Calculated properties

DFT (r2SCAN) gives tetragonal CrNi₄(110) (space group I4/m, tetragonal) (11.7-Å-thick slab) a WF of 4.5 eV.
DFT-PBEsol gives orthorhombic Au₃Cu₄ (space group Fmmm, orthorhombic) (remark: doubtful: it relaxed to a cell whose proportions differ from the given one's by over 8%) a density of states N(E) averaged over approximately EF ± 0.4 eV of 0.286 states/eV per atom.
DFT (r2SCAN) gives triclinic PdAu₂Sn₄ (space group P1̄, triclinic) a density of states N(E) averaged over approximately EF ± 0.4 eV of 0.337 states/eV per atom.
DFT (LDA) predicts that a 2D form of monoclinic Sn₄Ge₄Se₅Te₃ (space group Pm, monoclinic) (layer number N = 1) (remark: doubtful: the cells may differ in a second way, such as a distortion that only some of them made, so their differences needn't come from the stated change) has an electron effective mass m* of 0.21 m0.
N12 gives monoclinic Na₄GaI₅(110) (space group C2/m, monoclinic) (8.6-Å-thick slab) an ionisation energy of 5.2 eV.
hybrid DFT (HSE06) gives neutral In_Sc (site 2 of 2) in monoclinic Sc₃InAl₂N₆ (space group C2/m, monoclinic) (36-atom supercell, referenced to the pure elements) (remark: doubtful: it includes the strain energy of another functional's geometry) a defect formation energy of 5.0 eV.
DFT (r2SCAN) gives neutral Yb_Pt in cubic YbPtSb (space group F4̄3m, cubic) (24-atom supercell) an avg. 1NN radial relaxation around the defect (+ outward, − inward) of 0.110 angstrom and a displacement d_max of the most displaced host atom of 0.118 angstrom.
r²SCAN+SOC predicts that Hg_Al (6-fold site) in rhombohedral Ba₃Mg₂Al₇ (space group R3̄m, rhombohedral) (1 out of 28) (remark: doubtful) has a substitution energy of -0.3 eV.